Simulation summary

When substitutional In on the Bi site in freestanding BiOCl monolayer is calculated with hybrid DFT (HSE06) (remark: no stable state was found at the charge between them; such values missed their lab check), the E(0/2+) - E_VBM is 0.32 eV, the E_CBM - E(0/2+) is 3.45 eV and the CTL (+2/0) w.r.t. vacuum is -7.86 eV.
We ran CCSD(T)//ωB97X-D3(BJ) on the electron-induced dipolar dissociation of gaseous Si(CF₃)F₂ into F⁻ and Si(CF₃)F⁺ (remark: not checked against measurements) and found that its thermodynamic threshold energy at 0 K is 11.50 eV.
When the gas-phase reaction cyclo[CH(CH3)CH2CH2CH2CH2CH2] → cyclo[C(CH3)CH2CH2CH2CH2CH] + H2 is calculated with ωB97M(2)//PBE0-D3(BJ) (remark: not checked against measurements), the enthalpy change for the reaction at 298 K is 118.3 kJ/mol.
We ran RPBE on r2SCAN geometries on Sc-site Co at the (111) superlattice intrinsic stacking fault in cubic scandium trialuminide (Pm3̄m) (R = 1/3[1̄1̄2]) (remark: not checked against measurements; the reference site may not be converged; the guest's magnetic state differs between sites; a lower structure may be missing; this method finds another magnetic state) and found that its E_seg at the site nearest the fault plane, negative for binding is -0.337 eV.
When interstitial Cl in Pt2Al3 (P-3m1) is calculated with RPBE + defect scattering theory (remark: not checked against measurements; a host atom left its site as it relaxed; spin-orbit coupling would change it), the isotropic average of the dilute-limit defect resistivity per at.% is 40.9 μΩ cm per at.%.
When a Zn atom (with a share of the trapped electrons; neighbours O at 1.94, 2.11 and 2.11 Å; nearest metal Ga at 2.46 Å; 4.82 Å from the defect) at interstitial H (charge -1; as a hydroxyl; nearest metals In at 2.3 Å, In at 2.5 Å, Zn at 2.5 Å, In at 2.6 Å and In at 2.8 Å) in amorphous In-Ga-Zn oxide (In:Ga:Zn = 4:2:3) is calculated with HSE06 ΔSCF on r2SCAN geometries (remark: not checked against measurements; a learned potential made the glass; metals trap two of the electrons, and in HSE06 such forms are almost never as stable as charge +1; without the cell's charged background, about 0.2 eV higher per unit of positive charge), the Zn 2p core-level binding energy shift relative to the Zn average in the defect-free film is 0.30 eV.
We ran DFT (PBEsol) on the monoclinic polymorph of ZrO₂ (space group P21/c) (on a (101) polar-phase template at +1% epitaxial strain, each phase in its own minimum-energy orientation) (remark: not checked against measurements) and found that its shortest pseudocubic lattice parameter is 5.039 angstrom, its intermediate edge length of the pseudocubic cell is 5.101 angstrom and its length of the longest pseudocubic cell edge is 5.317 angstrom.
When a Zn atom (bonded to 4 O; 2.56 Å from the defect) at interstitial H (charge +1; as a hydroxyl; nearest metals Zn at 2.6 Å, In at 2.6 Å, In at 2.6 Å, Zn at 3.0 Å and Ga at 3.0 Å) in a-InGaZnO (In:Ga:Zn = 2:1:1) is calculated with DFT (r2SCAN) (remark: not checked against measurements; a learned potential made the glass; without the cell's charged background, about 0.2 eV higher per unit of positive charge; with the core hole its sign may differ), the ΔEB(Zn 1s, initial state) with respect to the pristine-film Zn average is 0.52 eV and the initial-state Zn 1s core-level binding energy shift relative to the same atom in the defect-free structure is 0.34 eV.